First-principles data

| crystal | symmetry | system | theory | remark | result |
|---|---|---|---|---|---|
| dimerized Ge(100) (2×1) with a monolayer of H, one on each dimer atom | - | C atom (in C9H24HfN3; bonded to 2 H, N and C; one of 3 alike) of the adsorbed product of the step Ge-H* + Hf(NEtMe)4 → Ge-Hf(NEtMe)3* + HNEtMe, coverage = 0.78/nm2 | r²SCAN on r²SCAN+rVV10 geometries | the product may have lower forms | Bader charge of C (ground state) 0.43 e; Bader charge of C (with the core hole, counting its charge) -0.71 e; adsorbate's gain of Bader electrons with the core hole (which overstates the charge transfer) 0.15; range of the initial-state C 1s shifts over the like atoms (highest less lowest) 0.06 eV |
| dimerized Si(100) (2×1) with a monolayer of H, one on each dimer atom | - | C atom (in CH3; bonded to 3 H, and to Si of the surface) of reacted ZnMe2 (split into CH3Zn (on Si) and CH3 (on Si)), coverage = 0.85/nm2 | r²SCAN on r²SCAN+rVV10 geometries | other products may be lower | Bader charge of C (ground state) -0.70 e; Bader charge of C (with the core hole, counting its charge) -1.41 e; adsorbate's gain of Bader electrons with the core hole (which overstates the charge transfer) 0.30 |
| bare RuAl(110) surface | - | C atom (in C4F3; bonded to C, and to 2 Ru and Al of the surface) of reacted hexafluorobutadiene (split into 3 × F (on Al and Ru) and C4F3 (on Al and Ru)), coverage = 1.00/nm2 | r²SCAN on r²SCAN+rVV10 geometries | other products may be lower | Bader charge of C (ground state) -0.62 e; Bader charge of C (with the core hole, counting its charge) -1.23 e; adsorbate's gain of Bader electrons with the core hole (which overstates the charge transfer) 1.07 |
| β-Si3N4(0001) with 6.0 NH2 and 6.0 NH per nm² | - | C atom (in C5HF6O2, which has no bond to the surface; bonded to O and 2 C; one of 2 alike) of reacted hexafluoroacetylacetone (enol) (split into C5HF6O2 (with no bond to the surface) and H (on N)), coverage 0.67 per nm² | r²SCAN on r²SCAN+rVV10 geometries | other products may be lower; less sure, as electrons probably drifted into a level that the hole pulls down | Bader charge of C (with the core hole, counting its charge) -0.19 e; adsorbate's gain of Bader electrons with the core hole (which overstates the charge transfer) 0.10 |
| clean Ru(0001) surface | - | C atom (in C4H11OSi; bonded to 3 H and C) of reacted SiMe3(OEt) (split into C4H11OSi (on Ru) and CH3 (on Ru)), coverage = 0.99/nm2 | r²SCAN on r²SCAN+rVV10 geometries | other products may be lower | Bader charge of C (ground state) -0.01 e |
| a-SiO2 with OH coverage of 4.1 nm⁻² | - | C atom (in a molecule with no bond to the surface; bonded to 2 H, C and Ru; one of 2 alike) of intact adsorbed (2,4-dimethylpentadienyl)(ethylcyclopentadienyl)ruthenium, coverage = 0.69/nm2 | r²SCAN on r²SCAN+rVV10 geometries | one small patch, and a learned potential made the glass; the surface is metastable, as it has a lower form | Bader charge of C (ground state) -0.09 e; Bader charge of C (with the core hole, counting its charge) -1.19 e; adsorbate's gain of Bader electrons with the core hole (which overstates the charge transfer) 0.06; range of the initial-state C 1s shifts over the like atoms (highest less lowest) 0.10 eV |
| gaseous methoxo(methyl)bis(methylcyclopentadienyl)zirconium (Zr(MeCp)2Me(OMe)) | - | C atom (bonded to 3 H and O), free molecule | r²SCAN on r²SCAN+rVV10 geometries | - | Bader charge of C (ground state) 0.53 e; Bader charge of C (with the core hole, counting its charge) -0.53 e |
| clean Mo(110) surface | - | C atom (bonded to 3 H and C; one of 3 alike) of intact adsorbed NEt3, coverage = 0.89/nm2 | r²SCAN on r²SCAN+rVV10 geometries | the hole is probably overscreened in this small cell; a charge-transfer final state, so the main line may lie higher | Bader charge of C (with the core hole, counting its charge) -1.11 e; adsorbate's gain of Bader electrons with the core hole (which overstates the charge transfer) 0.44 |
| hydroxylated monoclinic HfO2 (-111) facet with 2.3 terminal OH and 2.3 μ-OH groups per nm² | - | C atom (bonded to 4 C) of intact adsorbed tBuCOOH, coverage = 0.76/nm2 | r²SCAN on r²SCAN+rVV10 geometries | at best metastable, as a reacted form is lower | Bader charge of C (ground state) 0.09 e; Bader charge of C (with the core hole, counting its charge) -0.99 e; adsorbate's gain of Bader electrons with the core hole (which overstates the charge transfer) 0.11 |
| pristine (001) facet of C54-type TiSi2 | - | C atom (in C2H6N; bonded to 3 H and N; one of 6 alike) of reacted Sn(NMe2)4 (split into C2H6NSn (on Si and Ti), 2 × C2H6N (on Ti) and C2H6N (on Si)), coverage = 0.64/nm2 | r²SCAN on r²SCAN+rVV10 geometries | the thin slab distorts; the surface is metastable, as it has a lower form; other products may be lower | Bader charge of C (ground state) 0.36 e; Bader charge of C (with the core hole, counting its charge) -0.78 e; adsorbate's gain of Bader electrons with the core hole (which overstates the charge transfer) 0.53; range of the initial-state C 1s shifts over the like atoms (highest less lowest) 0.60 eV |
| clean amorphous InGaZnO4 | - | C atom (bonded to 3 H and C) of intact adsorbed Pt(MeCp)Me3, coverage = 0.86/nm2 | r²SCAN on r²SCAN+rVV10 geometries | one small patch, and a learned potential made the glass | Bader charge of C (ground state) 0.03 e; Bader charge of C (with the core hole, counting its charge) -1.11 e; adsorbate's gain of Bader electrons with the core hole (which overstates the charge transfer) 0.09 |
| bare NiSi(010), in the setting Pnma, whose b is the shortest axis | - | C atom (bonded to 3 F and C) of intact adsorbed CF3COOH, coverage 0.89 per nm² | r²SCAN on r²SCAN+rVV10 geometries | the thin slab distorts; the surface is metastable, as it has a lower form; at best metastable, as a reacted form is lower | Bader charge of C (ground state) 1.84 e; Bader charge of C (with the core hole, counting its charge) 0.86 e; adsorbate's gain of Bader electrons with the core hole (which overstates the charge transfer) 0.42 |
| H/Si0.5Ge0.5(100)-(2×1) with two H per dimer, one on each atom | - | C atom (in C5H9O2; bonded to 2 C and O) of reacted acetylacetone (enol) (turned into C5H9O2 (with H from the slab, on Si)), coverage = 0.82/nm2 | r²SCAN on r²SCAN+rVV10 geometries | one random arrangement of the alloy; other products may be lower | Bader charge of C (ground state) 0.59 e; Bader charge of C (with the core hole, counting its charge) -0.60 e; adsorbate's gain of Bader electrons with the core hole (which overstates the charge transfer) 0.12 |
| bare Ir(111) | - | C atom (in C4CrO4; bonded to O and Cr, and to Ir of the surface) of reacted Cr(CO)6 (split into C4CrO4 (on Ir) and 2 × CO (on Ir)), coverage 0.98 per nm² | r²SCAN on r²SCAN+rVV10 geometries | other products may be lower | Bader charge of C (ground state) 0.80 e; Bader charge of C (with the core hole, counting its charge) 0.13 e; adsorbate's gain of Bader electrons with the core hole (which overstates the charge transfer) 1.02 |
| clean CoSi2(111) surface with Si–Co–Si trilayer termination | - | C atom (bonded to 2 H, N and C; one of 2 alike) of intact adsorbed SiH3(NEt2), coverage = 0.91/nm2 | r²SCAN on r²SCAN+rVV10 geometries | at best metastable, as a reacted form is lower | Bader charge of C (ground state) 0.25 e; Bader charge of C (with the core hole, counting its charge) -0.79 e; adsorbate's gain of Bader electrons with the core hole (which overstates the charge transfer) 0.35; range of the initial-state C 1s shifts over the like atoms (highest less lowest) 0.06 eV |
| ScAl3 | Pm-3m | interstitial C atom (C_{i}), C at its preferred site, with 4 Al and 2 Sc in its coordination shell | r2SCAN meta-GGA | - | Bader charge of C -3.15 e; Bader volume of C 18.0 Å³ |
| 4H-SiC | - | interstitial O atom (O_{i}), 4H polytype, charge -2, atom: C with 4 Si at 1.82 to 1.95 Å and 1 O at 2.31 Å, 2.3 Å from the defect | r2SCAN meta-GGA | - | Bader charge of C (ground state) -2.71 e; change in the Bader charge of C (from the perfect crystal) 0.02 e |
| fluorinated wurtzite ZnO(10-10), with 11.9 F per nm² | - | C atom (in CHO2; bonded to H and 2 O) of reacted HCOOH (split into CHO2 (on Zn) and H (on O)), coverage = 0.75/nm2 | r²SCAN on r²SCAN+rVV10 geometries | the surface is metastable, as it has a lower form; other products may be lower; less sure, as electrons probably drifted into a level that the hole pulls down | Bader charge of C (with the core hole, counting its charge) 0.52 e; adsorbate's gain of Bader electrons with the core hole (which overstates the charge transfer) 0.29 |
| bare α-Al2O3 (0001) substrate | - | C atom (bonded to 3 H and C; one of 2 alike) of intact adsorbed GaEt3, coverage = 0.73/nm2 | r²SCAN on r²SCAN+rVV10 geometries | at best metastable, as a reacted form is lower | Bader charge of C (ground state) 0.05 e; Bader charge of C (with the core hole, counting its charge) -1.09 e; adsorbate's gain of Bader electrons with the core hole (which overstates the charge transfer) 0.11; range of the initial-state C 1s shifts over the like atoms (highest less lowest) 0.07 eV |
| bare TiN(100) surface | - | C atom (bonded to 3 H and C; 2.8 Å above the adsorbate-free surface's top heavy atom; one of 2 alike) of intact adsorbed tBuCOOH, coverage = 0.86/nm2 | r²SCAN on r²SCAN+rVV10 geometries | at best metastable, as a reacted form is lower | Bader charge of C (ground state) -0.03 e |
| clean c-TaN(100) with a distorted structure | - | C atom (in C3H10NSi; bonded to 3 H and Si; one of 2 alike) of reacted SiMe3(NHSiMe3) (split into C3H10NSi (on Ta) and C3H9Si (on Ta)), coverage = 0.65/nm2 | r²SCAN on r²SCAN+rVV10 geometries | the thin slab distorts; the surface is metastable, as it has a lower form; other products may be lower; the hole is probably overscreened in this small cell; a charge-transfer final state, so the main line may lie higher | Bader charge of C (with the core hole, counting its charge) -1.42 e; adsorbate's gain of Bader electrons with the core hole (which overstates the charge transfer) 0.55 |